First-principles data

crystal  space group  system  method  remark  result
methylated amorphous SiO2 (a model of SiOCH), with 2.8 Si-CH3 and 1.4 OH per nm²  -  (cyclopentadienyl)trimethoxohafnium adsorbed, 1.45 nm² cell, gas at 10 Pa  transition-state theory on optB88-vdW//r2SCAN+rVV10  not checked against measurements; one patch of a glass that a learned potential made; the slab may have a lower form  lg θeq for molecular adsorption at 250 °C, with no reactions considered -7.0
amorphous In-Ga-Zn oxide (In:Ga:Zn = 4:1:1)  -  In atom (with a share of the trapped electrons; neighbours O at 2.12, 2.16, 2.21 and 2.24 Å; nearest metal Ga at 2.77 Å; 2.04 Å from the defect) at an O vacancy (charge 0; the missing O was bonded to 2 In, 1 Ga and 1 Zn; nearest metals Ga at 1.3 Å, In at 2.0 Å, In at 2.4 Å, Zn at 2.5 Å and In at 3.5 Å)  r2SCAN ΔSCF  not checked against measurements; a learned potential made the glass  XPS chemical shift ΔEb of the In 3d level relative to its mean in the defect-free film -0.35 eV
clean copper (111) surface  -  reaction Ru(EtCp)2 → C14H17Ru* + H* (by C-H scission; Ru(EtCp)2 = bis(ethylcyclopentadienyl)ruthenium) at a full inhibitor layer of pyrrole (bound by pyrrole → C4H4N* + ½ H2; 4.0 per nm²), less one molecule per cell,, 1.48 nm² cell  optB88-vdW//r2SCAN+rVV10  not checked against measurements  transition-state energy relative to the separated reactants 0.66 eV; ΔE‡ (from the adsorbed state) 1.91 eV; transition-state energy difference between the inhibited and uninhibited surfaces (inhibited − uninhibited, each at its best site) 0.48 eV; ΔE_rxn (separated reactants → adsorbed products) 0.32 eV
B2 ZrRu  Pm-3m  r2SCAN structure  PBEsol  -  product of bulk resistivity and electron mean free path, ρ₀λ, for constant mean free path 16.8 ×10⁻¹⁶ Ω m²
Cu₂O(111) at zero adsorbate coverage  -  reaction Cu* + HCOOH(g) → Cu(HCOO)* + H* (on O) at a top Cu atom (originally bonded to 1 O), 1.24 nm² cell  r2SCAN+rVV10  not checked against measurements  energy change on ligand uptake -1.58 eV
gaseous CF2Br2⁻  -  doublet, anion of: dibromodifluoromethane  ωB97X-D3(BJ)  -  ZPE 0.258 eV; min. harmonic vib. freq. 56 cm⁻¹; largest harmonic wavenumber 1107 cm⁻¹
gas-phase reaction Te(NEtMe)2 + NH3 → Te(NH2)(NEtMe) + HNEtMe  -  -  PBE0-D3(BJ)  not checked against measurements  enthalpy change of the reaction at 298 K 9.8 kJ mol⁻¹; reaction entropy change at 298 K, 1 bar 41 J/(mol K)
diamond cubic Si  Fd-3m  C on Si's site next to Zn on Si's site, charge -1, spin 1/2, about Cs symmetry, nucleus: Si with 4 Si at 2.36 to 2.38 Å, 2.37 Å from the atom with the most spin, mean of 2 alike  HSE06  the isotropic part lacks core polarization  ²⁹Si isotropic hyperfine coupling constant -20.2 MHz; ²⁹Si dipolar hyperfine coupling T (A∥ = a_iso + 2T) -5.97 MHz
Ge-H bond scission by HF in GeH(GeH₃)₂-H (a Ge model cluster) in water  -  no further explicit waters, etchant at 1 mol/L, direct path with no adduct  r2SCAN-D4/SMD//B3LYP-D4  this method missed its lab check; the change with temperature is unreliable; ωB97M-V's barriers for Ge and SiGe are far above those from measured etch rates  log10 of the pseudo-first-order Eyring rate constant per bond in s⁻¹ at 80 °C and 1 mol/L etchant -12.0
SF6 adsorbed on bare bixbyite Y2O3(111)  -  coverage 0.52 per nm², intact  HSE06-D3//r2SCAN+rVV10  not checked against measurements; at best metastable, as a reacted form is lower in r2SCAN+rVV10  Ead (negative values indicate attraction to the surface) -0.45 eV
amorphous indium gallium zinc oxide with an atomic ratio of In:Ga:Zn = 1:1:2  -  In atom (with a share of the trapped electrons; neighbours O at 2.13, 2.13 and 2.26 Å; nearest metal Zn at 2.71 Å; 2.75 Å from the defect) at interstitial H (charge -1; as a hydroxyl; nearest metals In at 2.5 Å, In at 2.6 Å, In at 2.8 Å, Zn at 2.8 Å and Ga at 3.0 Å)  r2SCAN  not checked against measurements; a learned potential made the glass; metals trap two of the electrons, and in HSE06 such forms are almost never as stable as charge +1; includes a lasting rearrangement of the glass; without the cell's charged background, about 0.2 eV higher per unit of positive charge; with the core hole its sign may differ  initial-state ΔBE(In 1s) vs. the In mean in the defect-free film 0.04 eV; initial-state ΔBE(In 1s) vs. the same atom without the defect 0.15 eV
Au on S's site in free-standing monolayer 2H-MoS2  -  -  HSE06  -  stable charge state at midgap Fermi level 0.00 e; highest thermodynamically stable charge state 1 e; minimum stable charge state -1 e
clean molybdenum (110) surface  -  reaction Mo(NMe2)4 → Mo(NMe2)3* + NMe2* (Mo(NMe2)4 = tetrakis(dimethylamido)molybdenum) at a full inhibitor layer of (dimethylamino)trimethylsilane (bound by SiMe3(NMe2) → SiC5H14N* + ½ H2; 2.0 per nm²), 1.54 nm² cell, gas at 10 Pa  transition-state theory on r2SCAN+rVV10  not checked against measurements; a structure isn't fully relaxed; from a constrained structure, not a true saddle; the inhibitors move aside, over an unknown barrier; the top may be a constrained point on the way into the layer; with estimated vibrations  lg(A/s⁻¹) for the forward reaction of the adsorbed reactant, T = 250 °C 9.8; log10[k(250 °C)/s⁻¹] for the adsorbed precursor state reacting -18.5
beta-silicon nitride  #176  N-site As, 6h N site, charge +2, As relaxed off the site, like an interstitial beside a vacancy, no free-carrier scattering, 1e20 defects/cm³, averaged over directions  PBEsol (partly with r2SCAN force constants) + T-matrix and Boltzmann transport  the same calculation in r2SCAN missed its lab check on dopants that give free carriers; the defect's scattering is probably a little low; this method makes the pure crystal's conductivity far too high  additional thermal resistivity at room temperature 15 m K/kW
ZrCl₄ on AlN(0001) terminated by a 3:1 mix of NH₂ and NH₃ on the top Al atoms  -  coverage 1.00 per nm², intact  RPBE-D3//r2SCAN+rVV10  not checked against measurements; the slab has an unscreened polarization field  Ead (negative values indicate attraction to the surface) -1.52 eV
CH₂F₂/Ge(100)-p(2×2), clean surface with buckled dimers  -  coverage 0.78 per nm², intact  RPBE-D3//r2SCAN+rVV10  the same calculation in r2SCAN+rVV10 missed its lab check  Ead (negative values indicate attraction to the surface) -0.15 eV
GeH₄ on am-InGaZnO₄ with a surface OH concentration of 6.9×10¹⁴ cm⁻²  -  coverage 0.86 per nm², intact  r2SCAN+rVV10  one small patch, and a learned potential made the glass; the surface is metastable, as it has a lower form  deformation energy of the substrate 0.01 eV; E_def(adsorbate) 0.01 eV; interaction energy (E_int) of the distorted fragments, adsorbate and surface -0.39 eV; dispersion component of the adsorption energy from the nonlocal correlation functional -0.20 eV; ΔZPE_ads 0.03 eV; harmonic wavenumber of the highest-frequency adsorbate mode 2215 cm⁻¹
the gas-phase reaction SnCl3(NHEt) → SnCl3 + NHEt  -  -  a collision-limit estimate on ωB97M-V//PBE0-D3(BJ)  not checked against measurements  log10 of the upper-bound first-order rate constant (s⁻¹) in the high-pressure limit at 200 °C -10.6; log10 of the upper-bound first-order rate constant (s⁻¹) in the high-pressure limit at 300 °C -5.4; log10 of the upper-bound first-order rate constant (s⁻¹) in the high-pressure limit at 400 °C -1.7
clean (100)-oriented TiN surface  -  reaction APTES → Si(OEt)2(C3H8N)* + OEt* (APTES = (3-aminopropyl)triethoxysilane), 1.16 nm² cell, gas at 10 Pa  transition-state theory on rev-vdW-DF2//r2SCAN+rVV10  this method missed its lab check on sticking probabilities; crowded by its periodic images  Arrhenius activation energy of the reaction from the adsorbed state at 250 °C 0.76 eV; log10[k(250 °C)/s⁻¹] for the adsorbed precursor state reacting 7.2; log10 of forward reaction events per site per second at 250 °C, disregarding the reverse reaction 4.2
interstitial H in amorphous Ga-Zn-O with an Ga/Zn atomic ratio of 1/2  -  mean over samples  HISS + transition-state theory with r2SCAN prefactors  a learned potential made the glass; the activation energy is too high, to judge by measurements  log D (base 10, D in cm²/s) for the +1 charge state at 100 °C -21.2; log D (base 10, D in cm²/s) for the +1 charge state at 200 °C -17.0; log D (base 10, D in cm²/s) for the +1 charge state at 300 °C -14.2; log D (base 10, D in cm²/s) for the +1 charge state at 400 °C -12.3
amorphous In-Ga mixed oxide with a molar In-to-Ga ratio of 1:1  -  O atom (bonded to 3 Ga; 3.86 Å from the defect) at interstitial H (charge +1; as a hydroxyl; nearest metals Ga at 2.5 Å, Ga at 2.7 Å, In at 2.7 Å, In at 2.7 Å and Ga at 2.8 Å)  LAK on r2SCAN geometries  such values missed their lab check; a learned potential made the glass  C_Q(¹⁷O) 6.27 MHz
monoclinic hafnium oxide  -  defect pair of the F interstitial and the H interstitial, net spin 1 μB at charge -1 and 0 μB at charge -2, in a metastable form at charge -1  HISS  one charge is never the lowest (negative U); the pair isn't bound at some charges; such values missed their lab check  relaxation energy in charge state -1, from the equilibrium geometry of charge state -2 1.83 eV; Huang–Rhys factor S for relaxation in charge state -1 from the geometry of charge state -2 51; energy of the effective phonon mode at charge -1, 1D configuration coordinate for the -1/-2 transition 33 meV; relaxation energy in charge state -2, from the equilibrium geometry of charge state -1 2.25 eV; Huang–Rhys factor S for relaxation in charge state -2 from the geometry of charge state -1 52; energy of the effective phonon mode at charge -2, 1D configuration coordinate for the -1/-2 transition 40 meV
atomic H adsorbed on Rh(111) precovered with 3.0 I per nm²  -  1.01 nm² cell  r2SCAN+rVV10//rev-vdW-DF2  the same calculation in rev-vdW-DF2 missed its lab check on clean surfaces; the slab's lower magnetic state isn't used  reaction energy of formation from gaseous H₂ -0.59 eV; weakening of adsorption relative to the clean surface (positive if weaker) 0.04 eV
adsorbate-free Ru(0001)  -  Al atom (in AlCl2; bonded to 2 Cl, and to 3 Ru of the surface) of reacted AlCl3 (split into AlCl2 (on Ru) and Cl (on Ru)), coverage 0.99 per nm²  PBEsol ΔSCF on r2SCAN+rVV10 geometries  its lab check passed, but had no case like this; its calibration, in a metal, may not carry over; other products may be lower  Fermi-referenced Al 2p3/2 XPS binding energy calibrated to a single measured peak 72.97 eV
Ca-doped SrTiO₃ perovskite (4 Ca replacing Sr per 8 f.u.)  -  one quasi-random cell, (001) film at +3% biaxial strain, space group Pm  DD-PBE0 on r2SCAN+rVV10 geometries  not checked against measurements; for one orientation of the dopants  calculated bandgap 4.2 eV
(101̄4) NiCl₂ surface  -  reaction Ni* + Cl* + Htfac(g) → Ni(tfac)* + HCl(g) (tfac = trifluoroacetylacetonate) at a top Ni atom (originally bonded to 5 Cl), 1.44 nm² cell  ωB97M-V//r2SCAN+rVV10  not checked against measurements  energy change on ligand uptake 0.10 eV
the gas-phase reaction ZrF3(OH) → ZrF2(OH) + F  -  -  a collision-limit estimate on ωB97M-V//PBE0-D3(BJ)  not checked against measurements  log10 of the upper-bound first-order rate constant (s⁻¹) in the high-pressure limit at 200 °C -54.5; log10 of the upper-bound first-order rate constant (s⁻¹) in the high-pressure limit at 300 °C -42.1; log10 of the upper-bound first-order rate constant (s⁻¹) in the high-pressure limit at 400 °C -33.3
Ge1 Si3  #115  Ge-site In, an ordered alloy  HSE06  -  shortest In–Si bond length, q = 0 2.51 Å; distance of the In atom from the lattice site, charge 0 0.04 Å; shortest In–Si bond length, q = -1 2.52 Å; distance of the In atom from the lattice site, charge -1 0.00 Å
beryllium–osmium neutral-atom pair in isolation  -  lowest electronic state found, relative to the separate atoms  scalar-relativistic ωB97M-V  not checked against measurements; lacks spin-orbit coupling, which matters here  energy relative to the separated atoms at R = 1.3 Å 8.008 eV; energy relative to the separated atoms at R = 1.4 Å 4.102 eV; energy relative to the separated atoms at R = 1.5 Å 1.627 eV; energy relative to the separated atoms at R = 1.6 Å 0.108 eV; energy relative to the separated atoms at R = 1.8 Å -1.181 eV
gaseous YCl3(OH2)  -  name: aquatrichloroyttrium  binary-encounter-Bethe (BEB) theory on Hartree-Fock orbitals with an ωB97M-V threshold  not checked against measurements; Hartree-Fock's electronic state may differ from DFT's  electron-impact TICS at 12 eV 0.110 Å²; electron-impact TICS at 15 eV 2.31 Å²; electron-impact TICS at 20 eV 6.07 Å²; electron-impact TICS at 30 eV 10.8 Å²; electron-impact TICS at 50 eV 14.6 Å²; electron-impact TICS at 70 eV 15.4 Å²
Si-O bond breaking by H₃PO₄(aq) plus H₃O⁺(aq) in SiO₂ modeled as a Si(OSiH₃)F₂-OSiH₃ cluster  -  3 further explicit waters, etchant at 1 mol/L, its parts already together, associative path  ωB97M-V/SMD//B3LYP-D4  this method missed its lab check  ΔG(separated reactants → reactant complex) at 25 °C 23.7 kJ mol⁻¹; ΔG of the first intermediate (adduct) vs. separated reactants at 25 °C 54.3 kJ mol⁻¹; second-intermediate free energy referenced to the free reactants (adduct, 25 °C) 47.9 kJ mol⁻¹; relative Gibbs energy of intermediate 3 (adduct, 25 °C, separated reactants = 0) 57.6 kJ mol⁻¹; free energy of the third transition state (Si-O bond breaking) with respect to the isolated reactants at 25 °C 61.8 kJ mol⁻¹; ΔG of the product complex vs. separated reactants (25 °C) 40.6 kJ mol⁻¹
gaseous SnFBr  -  name: bromofluorotin  ωB97M-V//ωB97X-D3(BJ)  -  spin multiplicity of the lowest electronic state 1